r2SCAN+rVV10 gives the etch step (*C)2(*CH)CH + H2O(g) → (*C)2CH(OH) + *CH2 (H2O breaking the C-C dimer bond) on diamond(100)-(2×1), with one H on each dimer atom (1.01 nm² cell) (remark: the saddle may be that of another motion) a C-O distance at the transition state (a bond that the reaction forms) of 2.47 Å, a C-H distance at the transition state (a bond that the reaction forms) of 1.13 Å, a scissile O–H bond length in the transition structure of 1.78 Å, a TS bond distance of the C–C bond cleaved in the reaction of 2.51 Å and a TS imag. freq. (lower limit) of 269 cm-1.